Calculated properties

| formula | space group | method | result | observed |
|---|---|---|---|---|
| beryllium fluoride | #71 | HSE06 | theoretical smallest valence-to-conduction band separation at the same k-point 9.87 eV | - |
| Zr₃Pd₄Cd | #229 | r2SCAN | E_f -0.5 eV atom⁻¹ | - |
| NaBiTe₂ | #166 | r²SCAN+rVV10 | volume 32 Å3/atom | - |
| KAgNi2F6 | Fm-3m | r²SCAN+U | E_f -2.3 eV atom⁻¹ | - |
| lithium perchlorate | #62 | HSE06 | theoretical smallest valence-to-conduction band separation at the same k-point 8.43 eV; mass per unit volume 2.40 g/cc; energy above the convex hull of competing phases 105 meV atom⁻¹ | density = 2.429 g/cm³ |
| SnReCl₆ | #146 | r2SCAN | largest site-resolved magnetic moment 1.74 Bohr magnetons; spontaneous magnetization 0.00 T; E(lowest non-FM order) − E(FM) -16 meV per magnetic atom | - |
| ordered Cs₀.₅Rb₀.₅CrBr₃ | #7 | r²SCAN+rVV10 | net magnetic moment μ 0.0 μB per atom | - |
| Cs2CuInBr6 | R-3m | HSE06 | theoretical smallest valence-to-conduction band separation at the same k-point 1.27 eV | - |